With GGA-PBEsol, we obtain for Ta2NbPd (space group #123) an enthalpy of formation of -0.1 eV per atom.
Calculations on SrCaBr4 (space group Cmmm) with LDA yield an electron band mass of 0.41 m₀.
Calculations on Au2Sb (space group #194) with HSE yield an average DOS within approximately ±0.2 eV of the Fermi level of 0.300 states/eV per atom.
Calculations on ScZrGe2As2 (space group #99) with MACE-MPA-0 (machine-learned potential) yield a C44 of 7.11 GPa and a VRH Poisson's ratio of 0.334.
Calculations on Nb5Cu (space group #123) with PET-OMat-S (machine-learned potential) yield a Voigt–Reuss–Hill shear modulus of 30.47 GPa, a Young's modulus E in the Hill approximation of 86.22 GPa, a C11 of 222.6 GPa, a C12 of 152.6 GPa, a C13 of 128.0 GPa and a C33 of 258.4 GPa.
With r2SCAN+rVV10, we obtain for Ti2Sn2PtS10 (space group #164) an enthalpy of formation of -1.0 eV per atom.
With HSE, we obtain for Pt3Cd (space group #123) (remark: without LO-TO splitting) a maximum zone-center phonon frequency (no LO-TO splitting) of 180 1/cm.
Calculations on HgGa4As4S (space group #160) with PET-OMAD-S (machine-learned potential) yield a compression modulus of 62 GPa.
With r²SCAN, we obtain for SrYAuS3 (space group #63) a mean atomic volume of 23 Å³ per atom.
Calculations on RbNa2AgO2 (space group #58) with GGA-PBEsol yield a mean atomic volume of 19 Å³ per atom.
Calculations on K2BaSnI6 (space group #146) (uniaxial strain ε = +1.6% along [11-20]) with HSE (remark: without LO-TO splitting) yield a maximum zone-center phonon frequency (no LO-TO splitting) of 105 1/cm.
Calculations on KAuC2 (space group #123) with HSE yield an enthalpy of formation of 0.1 eV per atom.
Calculations on WC-type ZrSe (space group P-6m2) with TM yield an enthalpy of formation of -1.5 eV per atom.
Calculations on Cs2PbCl2At2 (space group I4/mmm) with r²SCAN yield a hole effective mass (harmonic mean over directions) of 0.843 m₀.
With PET-OMat-S (machine-learned potential), we obtain for MgScCuAg3 (space group #160) a Voigt–Reuss–Hill shear modulus of 30.11 GPa, a Young's modulus E in the Hill approximation of 80.23 GPa, a frequency of the highest optical mode at Γ in the computed cell of 259.6 1/cm, an enthalpy of mixing ΔH_mix from the F-43m end members MgScCu4 and MgScAg4 of 19.71 meV atom⁻¹, a VRH Poisson's ratio of 0.332 and a polycrystalline longitudinal sound velocity of 4.175 km/s.
Calculations on Mg2V2IBr7 (space group #8) with r²SCAN (remark: not the ground state) yield a calculated E_g of 2.2 eV.
With r²SCAN, we obtain for Ag2AlGaO4 (space group P-3m1) (1 + 1 superlattice) an enthalpy of formation of -1.8 eV per atom.
Calculations on CaNbO3 (space group #74) with rSCAN (remark: doubtful: it includes the strain energy of another functional's geometry) yield an enthalpy of formation of -3.0 eV per atom.
With r²SCAN, we obtain for La2InGaO6 (space group R-3) an enthalpy of formation of -2.9 eV per atom.
With LDA, we obtain for ZrSiC2 (space group R3m) an enthalpy of formation of 0.0 eV per atom.
With AM05, we obtain for B6C (space group #166) an average DOS within approximately ±0.4 eV of the Fermi level of 0.158 states/eV per atom.
Calculations on chalcopyrite cadmium germanium arsenide with SOGGA yield a mean atomic volume of 25 Å³ per atom.
With HSE06+SOC, we obtain for InMnGaF6 (space group #149) a highest spin magnetic moment among all atomic sites of 4.649 μ_B and a largest single-atom μ_orb (magnitude) of 0.000 μ_B.
With r²SCAN, we obtain for Pd2P (space group #225) an enthalpy of formation of -0.4 eV per atom.